Computed values

crystal; space group; theory; formation energy [eV per atom]
CdMg2Zn2STe4; Cm; hybrid DFT (HSE06); -0.83
Hg4O2TeS; Cm; SOGGA; -0.15